We ran WC on a sheet of S₂Ta (+2% biaxial strain in its plane) and found that its WF is 5.09 eV.

When O₄SiZr (space group P4/nbm) (+4.5% shear strain between [100] and [001]) is calculated with r²SCAN (remark: doubtful), the orientationally averaged effective hole mass (harmonic average) is 1.970 m0.

We ran GGA-PBEsol on Ga₂NP (space group P3m1) (on the lattice of Al2NP) (remark: without LO-TO splitting) and found that its highest Γ-point phonon frequency is 585 cm-1.

When Mg2V2Nb2O9 (space group P-3c1) is calculated with r²SCAN, the total magnetic moment per atom is 0.00 μB/atom.